First-principles data

At the r²SCAN level, Os6PtB7 [P-6m2] shows a net magnetic moment μ of 0.00 μ_B/atom. According to r²SCAN, Ti3MoN5 [P21/m, no. 11] has a heat of formation of -1.47 eV per atom. According to r²SCANh, Cs10Bi8Cu4S19 [R3m, no. 160] has a volume per atom of 31.6 Å³ per atom. According to r²SCAN+U, Fe2GaIrO6 [R3, no. 146] has a highest magnetic moment on any atom of 3.92 Bohr magnetons, a magnetisation μ0M of 0.00 T and an energy advantage of parallel spin alignment over the best alternative arrangement of -113.1 meV per magnetic atom. At the r²SCAN level, Ag2SiO3 [Aem2, no. 39] shows a heat of formation of -1.50 eV per atom. According to r²SCAN+rVV10, ErYO2(SeO4) [P-1, no. 2] has a volume per atom of 12.7 Å³ per atom. According to r²SCAN+DMFT at 600 K, KSr7Ta2V6O24 [R-3m, no. 166] (double counting: following, bands: r2scan, kelvin: 600) has a smaller of the magnetic-ion shares of the valence and conduction band edge states in DMFT, taken as 0 when no gap exists or a wide band sets it of 0.00 %. At the r²SCAN level, the (10-10) surface of La2BiS [P63/mmc] shows an E_vac − EF of 3.52 eV. According to HSE06, Sr2LaSbO6 [P21/c, no. 14] has a theoretical band gap of 5.52 eV. According to r²SCAN+rVV10, KBaSbO4 [P4/nmm, no. 129] has a net magnetic moment μ of 0.00 μ_B/atom. At the r²SCAN+DMFT at 600 K with a fixed double counting level, LuCr2Ga4 [I4/mmm] (double counting: fixed, bands: r2scan, kelvin: 600) shows a smaller of the magnetic-ion shares of the valence and conduction band edge states in DMFT, taken as 0 when no gap exists or a wide band sets it of 0.00 %. According to r²SCAN+U+rVV10, ZnFeOCl3 [Pmmn, no. 59] has a volume per atom of 19.8 Å³ per atom.